{"formula": "amorphous oxide with a metal composition of In:Ga:Zn = 3:1:2", "case": "Zn atom (bonded to 4 O; 3.25 Å from the defect) at an O vacancy holding one H (charge +1; as H on metal; the missing O was bonded to 1 In and 2 Zn; nearest metals Zn at 1.9 Å, Zn at 2.0 Å, In at 2.1 Å, In at 3.3 Å and Ga at 3.4 Å)", "xc": "r2SCAN meta-GGA", "remark": "not checked against measurements; a learned potential made the glass; without the cell's charged background, about 0.2 eV higher per unit of positive charge; with the core hole its sign may differ", "ΔEB(Zn 1s, initial state) with respect to the pristine-film Zn average [eV]": 0.10, "initial-state contribution to the Zn 1s binding energy shift, referenced to the same atom with no defect present [eV]": 0.06}
{"formula": "amorphous In-Zn-O with In:Zn = 1:5", "case": "Zn atom (bonded to 4 O; 2.97 Å from the defect) at interstitial H (charge +1; as a hydroxyl; nearest metals Zn at 2.3 Å, Zn at 2.4 Å, Zn at 2.8 Å, Zn at 2.8 Å and Zn at 2.8 Å)", "xc": "r2SCAN meta-GGA", "remark": "not checked against measurements; a learned potential made the glass; without the cell's charged background, about 0.2 eV higher per unit of positive charge; with the core hole its sign may differ", "ΔEB(Zn 1s, initial state) with respect to the pristine-film Zn average [eV]": -0.09, "initial-state contribution to the Zn 1s binding energy shift, referenced to the same atom with no defect present [eV]": -0.11}
{"formula": "amorphous In-Zn-O with In:Zn = 1:2", "case": "Zn atom (bonded to 4 O; 3.99 Å from the defect) at interstitial H (charge -1; as H on metal; nearest metals Zn at 1.6 Å, In at 1.8 Å, Zn at 2.3 Å, Zn at 3.3 Å and In at 3.4 Å)", "xc": "r2SCAN meta-GGA", "remark": "not checked against measurements; a learned potential made the glass; usually not the lowest form at this charge; without the cell's charged background, about 0.2 eV higher per unit of positive charge; with the core hole its sign may differ", "ΔEB(Zn 1s, initial state) with respect to the pristine-film Zn average [eV]": 0.14, "initial-state contribution to the Zn 1s binding energy shift, referenced to the same atom with no defect present [eV]": 0.09}
{"formula": "amorphous oxide with a metal composition of In:Ga:Zn = 1:4:1", "case": "Zn atom (neighbours O at 1.92, 2.00, 2.05 and 2.07 Å; nearest metal Ga at 2.95 Å; 2.9 Å from the defect) at interstitial H (charge +1; as a hydroxyl; nearest metals Zn at 2.5 Å, Ga at 2.6 Å, In at 2.6 Å, Ga at 2.8 Å and Ga at 2.8 Å)", "xc": "r2SCAN meta-GGA", "remark": "not checked against measurements; a learned potential made the glass; includes a lasting rearrangement of the glass; without the cell's charged background, about 0.2 eV higher per unit of positive charge; with the core hole its sign may differ", "ΔEB(Zn 1s, initial state) with respect to the pristine-film Zn average [eV]": 0.58, "initial-state contribution to the Zn 1s binding energy shift, referenced to the same atom with no defect present [eV]": 0.31}
{"formula": "amorphous Ga-Zn oxide (Ga:Zn = 1:2)", "case": "Zn atom (bonded to 4 O; 3.32 Å from the defect) at an O vacancy holding one H (charge -1; as H on metal; the missing O was bonded to 1 Ga and 2 Zn; nearest metals Zn at 1.4 Å, Ga at 1.6 Å, Zn at 2.3 Å, Zn at 3.2 Å and Zn at 3.3 Å)", "xc": "r2SCAN meta-GGA", "remark": "not checked against measurements; a learned potential made the glass; metals trap two of the electrons, and in HSE06 such forms are almost never as stable as charge +1; without the cell's charged background, about 0.2 eV higher per unit of positive charge; with the core hole its sign may differ", "ΔEB(Zn 1s, initial state) with respect to the pristine-film Zn average [eV]": -0.10, "initial-state contribution to the Zn 1s binding energy shift, referenced to the same atom with no defect present [eV]": 0.05}
{"formula": "amorphous Ga-Zn-O with Ga:Zn = 1:5", "case": "Zn atom (neighbours O at 1.90, 1.91 and 1.98 Å; nearest metal Zn at 3.03 Å; 3.19 Å from the defect) at interstitial H (charge +1; as a hydroxyl; nearest metals Zn at 2.5 Å, Zn at 2.6 Å, Zn at 2.6 Å, Zn at 2.7 Å and Zn at 2.7 Å)", "xc": "r2SCAN meta-GGA", "remark": "not checked against measurements; a learned potential made the glass; includes a lasting rearrangement of the glass; without the cell's charged background, about 0.2 eV higher per unit of positive charge; with the core hole its sign may differ", "ΔEB(Zn 1s, initial state) with respect to the pristine-film Zn average [eV]": 0.90, "initial-state contribution to the Zn 1s binding energy shift, referenced to the same atom with no defect present [eV]": 0.73}
{"formula": "amorphous oxide with a metal composition of In:Ga:Zn = 2:1:3", "case": "Zn atom (bonded to 4 O; to 5 O without the defect; 2.30 Å from the defect) at an O vacancy (charge +2; the missing O was bonded to 1 Ga and 3 Zn; nearest metals Zn at 2.3 Å, Zn at 2.4 Å, Zn at 2.6 Å, Ga at 3.0 Å and Zn at 3.4 Å)", "xc": "r2SCAN meta-GGA", "remark": "not checked against measurements; a learned potential made the glass; without the cell's charged background, about 0.2 eV higher per unit of positive charge; with the core hole its sign may differ", "ΔEB(Zn 1s, initial state) with respect to the pristine-film Zn average [eV]": 0.05, "initial-state contribution to the Zn 1s binding energy shift, referenced to the same atom with no defect present [eV]": 0.29}
{"formula": "amorphous oxide with a metal composition of In:Ga:Zn = 10:1:1", "case": "Zn atom (bonded to 4 O; 2.40 Å from the defect) at interstitial H (charge -1; as a hydroxyl; nearest metals In at 2.3 Å, Zn at 2.4 Å, In at 2.5 Å, In at 2.7 Å and In at 2.9 Å)", "xc": "r2SCAN meta-GGA", "remark": "not checked against measurements; a learned potential made the glass; it may ionize in a larger cell; metals trap two of the electrons, and in HSE06 such forms are almost never as stable as charge +1; includes a lasting rearrangement of the glass; without the cell's charged background, about 0.2 eV higher per unit of positive charge; with the core hole its sign may differ", "ΔEB(Zn 1s, initial state) with respect to the pristine-film Zn average [eV]": 0.19, "initial-state contribution to the Zn 1s binding energy shift, referenced to the same atom with no defect present [eV]": 0.26}
{"formula": "amorphous Ga-Zn-O with Ga:Zn = 5:1", "case": "Zn atom (bonded to 4 O; 3.50 Å from the defect) at interstitial H (charge -1; as a hydroxyl; nearest metals Ga at 2.3 Å, Ga at 2.3 Å, Zn at 3.0 Å, Ga at 3.0 Å and Ga at 3.1 Å)", "xc": "r2SCAN meta-GGA", "remark": "not checked against measurements; a learned potential made the glass; the structure isn't a minimum in HSE06; metals trap two of the electrons; without the cell's charged background, about 0.2 eV higher per unit of positive charge; with the core hole its sign may differ", "ΔEB(Zn 1s, initial state) with respect to the pristine-film Zn average [eV]": 0.46, "initial-state contribution to the Zn 1s binding energy shift, referenced to the same atom with no defect present [eV]": 0.03}
{"formula": "InGaZnO4 in the amorphous phase", "case": "Zn atom (bonded to 4 O; 3.33 Å from the defect) at an O vacancy with one H 4.2 Å away (charge -1; as H on metal; the missing O was bonded to 2 In, 1 Ga and 1 Zn; the metals nearest to the vacant site are In at 1.6 Å, In at 2.0 Å, Zn at 2.2 Å, Ga at 3.3 Å and Ga at 3.4 Å)", "xc": "r2SCAN meta-GGA", "remark": "not checked against measurements; a learned potential made the glass; metals trap two of the electrons, and in HSE06 such forms are almost never as stable as charge +1; without the cell's charged background, about 0.2 eV higher per unit of positive charge; with the core hole its sign may differ", "ΔEB(Zn 1s, initial state) with respect to the pristine-film Zn average [eV]": 0.13, "initial-state contribution to the Zn 1s binding energy shift, referenced to the same atom with no defect present [eV]": 0.26}
{"formula": "amorphous In-Zn-O with In:Zn = 2:1", "case": "Zn atom (bonded to 4 O; 3.71 Å from the defect) at an O vacancy (charge +2; the missing O was bonded to 3 In and 1 Zn; nearest metals In at 2.3 Å, Zn at 2.4 Å, In at 2.7 Å, In at 2.8 Å and In at 3.0 Å)", "xc": "r2SCAN meta-GGA", "remark": "not checked against measurements; a learned potential made the glass; includes a lasting rearrangement of the glass; without the cell's charged background, about 0.2 eV higher per unit of positive charge; with the core hole its sign may differ", "ΔEB(Zn 1s, initial state) with respect to the pristine-film Zn average [eV]": -0.01, "initial-state contribution to the Zn 1s binding energy shift, referenced to the same atom with no defect present [eV]": 0.21}
{"formula": "amorphous In-Zn-O with In:Zn = 1:3", "case": "Zn atom (bonded to 4 O; 3.34 Å from the defect) at interstitial H (charge -1; as a hydroxyl; nearest metals Zn at 2.3 Å, Zn at 2.5 Å, Zn at 2.7 Å, In at 2.7 Å and In at 2.7 Å)", "xc": "r2SCAN meta-GGA", "remark": "not checked against measurements; a learned potential made the glass; it may ionize in a larger cell; metals trap two of the electrons, and in HSE06 such forms are almost never as stable as charge +1; without the cell's charged background, about 0.2 eV higher per unit of positive charge; with the core hole its sign may differ", "ΔEB(Zn 1s, initial state) with respect to the pristine-film Zn average [eV]": -0.07, "initial-state contribution to the Zn 1s binding energy shift, referenced to the same atom with no defect present [eV]": -0.01}
{"formula": "amorphous oxide with a metal composition of In:Ga:Zn = 1:1:2", "case": "Zn atom (bonded to 4 O; 3.97 Å from the defect) at interstitial H (charge +1; as a hydroxyl; nearest metals Ga at 2.5 Å, Zn at 2.6 Å, Ga at 2.7 Å, In at 2.7 Å and In at 2.8 Å)", "xc": "r2SCAN meta-GGA", "remark": "not checked against measurements; a learned potential made the glass; includes a lasting rearrangement of the glass; without the cell's charged background, about 0.2 eV higher per unit of positive charge; with the core hole its sign may differ", "ΔEB(Zn 1s, initial state) with respect to the pristine-film Zn average [eV]": -0.16, "initial-state contribution to the Zn 1s binding energy shift, referenced to the same atom with no defect present [eV]": 0.11}
{"formula": "amorphous oxide with a metal composition of In:Ga:Zn = 1:3:6", "case": "Zn atom (with a share of the trapped electrons; neighbours O at 2.00, 2.06 and 2.12 Å; nearest metal Ga at 2.55 Å; 2.35 Å from the defect) at interstitial H (charge -1; as a hydroxyl; nearest metals Ga at 2.3 Å, Zn at 2.3 Å, Zn at 2.6 Å, Zn at 2.7 Å and Zn at 2.8 Å)", "xc": "r2SCAN meta-GGA", "remark": "not checked against measurements; a learned potential made the glass; metals trap two of the electrons, and in HSE06 such forms are almost never as stable as charge +1; without the cell's charged background, about 0.2 eV higher per unit of positive charge; with the core hole its sign may differ", "ΔEB(Zn 1s, initial state) with respect to the pristine-film Zn average [eV]": 0.60, "initial-state contribution to the Zn 1s binding energy shift, referenced to the same atom with no defect present [eV]": 0.54}